monoclinic ZrO2 [P21/c], palladium incorporated on the zirconium sublattice, charge +1, spin 1/2, about C1 symmetry, nucleus: O with 1 Pd at 2.00 Å and 2 Zr at 2.36 to 2.39 Å, with the most spin by r2SCAN on HSE06 geometries (remark: a lower, rearranged state exists; in a test radical the isotropic part was over 25% off the all-electron value) => isotropic ¹⁷O hyperfine constant A_iso -96.0 MHz, ¹⁷O dipolar hyperfine coupling T (A∥ = a_iso + 2T) -113 MHz
cubic Y2O3 [Ia-3], N on O's site next to Si on Y's site, charge -1, spin 1/2, on the Y site with 6 O at a mean 2.28 Å, about C1 symmetry, nucleus: O with 4 Y at 2.23 to 2.30 Å, 4.26 Å from the atom with the most spin by r2SCAN on HSE06 geometries (remark: this charge is never the stable one; in a test radical the isotropic part was over 25% off the all-electron value) => isotropic ¹⁷O hyperfine constant A_iso -19.5 MHz, ¹⁷O dipolar hyperfine coupling T (A∥ = a_iso + 2T) -3.89 MHz
monoclinic HfO2 [P21/c], carbon-yttrium pair (C_O–Y_Hf), charge +2, spin 1/2, on the O site with 3 Hf at a mean 2.08 Å, about C1 symmetry, nucleus: O with 1 C at 1.41 Å and 3 Hf at 2.22 to 2.52 Å, 1.41 Å from the atom with the most spin by hybrid DFT (HSE06) => isotropic ¹⁷O hyperfine constant A_iso -9.43 MHz, ¹⁷O dipolar hyperfine coupling T (A∥ = a_iso + 2T) -14.3 MHz, ¹⁷O CQ -7.72 MHz, η_EFG 0.55, local spin population from Voronoi analysis 0.087 electrons, atomic s spin population ρs (PAW sphere) 0.001 electrons
wurtzite ZnO, copper-lithium pair (Cu_Zn–Li_i), charge +1, spin 1/2, about C1 symmetry, nucleus: O with 1 Cu at 1.87 Å and 3 Zn at 1.97 to 2.00 Å, 1.87 Å from the atom with the most spin by PBEsol on HSE06 geometries => isotropic ¹⁷O hyperfine constant A_iso -6.82 MHz, ¹⁷O dipolar hyperfine coupling T (A∥ = a_iso + 2T) -14.8 MHz, ¹⁷O CQ -1.66 MHz, local spin population from Voronoi analysis 0.089 electrons
A-type La2O3, bismuth incorporated on the lanthanum sublattice, charge +1, spin 1/2, about C3v symmetry, nucleus: O with 1 Bi at 2.14 Å and 3 La at 2.48 to 2.61 Å, with the most spin, mean of 3 alike by DD-PBE0 on HSE06 geometries (remark: this charge is never the stable one) => isotropic ¹⁷O hyperfine constant A_iso -31.4 MHz, ¹⁷O dipolar hyperfine coupling T (A∥ = a_iso + 2T) -31.3 MHz, ¹⁷O CQ -6.15 MHz, local spin population from Voronoi analysis 0.191 electrons
tetragonal TiSrO3, osmium incorporated on the titanium sublattice, charge +1, spin 3/2, about C1 symmetry, nucleus: O with 1 Os at 1.93 Å, 1 Ti at 2.05 Å and 2 Sr at 2.66 to 2.76 Å, 1.93 Å from the atom with the most spin, mean of 2 alike by r2SCAN on HSE06 geometries (remark: some of the distortion may be the host's own; in a test radical the isotropic part was over 25% off the all-electron value) => isotropic ¹⁷O hyperfine constant A_iso -6.29 MHz, ¹⁷O dipolar hyperfine coupling T (A∥ = a_iso + 2T) 4.02 MHz
rock-salt MgO, cadmium incorporated on the magnesium sublattice, charge +1, spin 1/2, about D2h symmetry, nucleus: O with 6 Mg at 2.07 to 2.12 Å, 2.94 Å from the atom with the most spin, mean of 4 alike by DD-PBE0 on HSE06 geometries => isotropic ¹⁷O hyperfine constant A_iso -0.66 MHz, ¹⁷O dipolar hyperfine coupling T (A∥ = a_iso + 2T) -1.32 MHz, ¹⁷O CQ 0.13 MHz, local spin population from Voronoi analysis 0.007 electrons
HfSiO4 [I41/amd], Si on Hf's site next to Si on Hf's site, charge +3, spin 3/2, about C1 symmetry, nucleus: O with 1 Si at 1.68 Å and 1 Hf at 2.18 Å, 2.82 Å from the atom with the most spin by PBEsol on HSE06 geometries => isotropic ¹⁷O hyperfine constant A_iso -9.66 MHz, ¹⁷O dipolar hyperfine coupling T (A∥ = a_iso + 2T) -29.6 MHz, ¹⁷O CQ -8.55 MHz, local spin population from Voronoi analysis 0.624 electrons